DFT results

orthorhombic Ru2YSiC (Cmcm)
functional: r²SCAN
net magnetization: 0.00 μB/atom

hexagonal strontium fluoroiodide (P6_3/mmc)
functional: r²SCAN
V/N: 26.3 A^3/atom